alpha-cristobalite GeO2
functional: hybrid DFT (HSE06)
theoretical minimum vertical band gap: 5.449 eV
experiment: GeO2 (rutile, P42/mnm): band gap 4.68 eV

CaAu2InS4 (I-42m)
functional: hybrid DFT (HSE06)
lowest optical phonon frequency at Γ (imaginary shown as negative): 19.56 cm^-1

Mo4ZnSiC2 (P-6m2), cell parameters taken from Mo4ZnGaC2
functional: DFT (r2SCAN)
bulk resistivity at room temperature: 50.4 micro-ohm cm

TiCu2Ga (F-43m)
functional: DFT (PBEsol)
elastic modulus C44: 88.23 GPa
polarization-averaged intraband plasma energy: 4.334 eV
direction-averaged ρλ: 11.37 10⁻¹⁶ Ω m²
Poisson's ratio (Voigt–Reuss–Hill average): 0.360

RbSc2Cl7 (Cmmm), under biaxial strain of -3% in the (001) plane
functional: PET-OMat-S (machine-learned potential)
V/N: 25.7 Å³/atom

In4GaAsSb4 (Imm2), at 3 GPa
functional: DFT (PBEsol)
lowest optical phonon frequency at Γ (imaginary shown as negative): 23.99 cm^-1

NiGe (P4/nmm)
functional: DFT (r2SCAN)
E_form: -0.14 eV atom⁻¹

In6Bi3Te2Se (C2/m)
functional: DFT-LDA
remark: doubtful: it includes the strain energy of another functional's geometry
E_form: -0.14 eV atom⁻¹

ordered Cd0.4Hg0.4Zn0.2Se (R3m), under biaxial strain of +2.4% in the (10-10) plane
functional: Stillinger-Weber (force field)
lowest optical phonon frequency at Γ (imaginary shown as negative): 31.08 cm^-1

ZnThBr6 (C2/m)
functional: PET-MAD-S 1.6+D3(BJ) (machine-learned potential)
lowest optical phonon frequency at Γ (imaginary shown as negative): 28.04 cm^-1

Na2LiRhH6 (P-3m1)
functional: DFT (PBEsol)
bulk modulus K: 20 GPa

B2PSb (R3m), under biaxial strain of +3% in the (0001) plane
functional: HSEsol
theoretical E_gap: 1.09 eV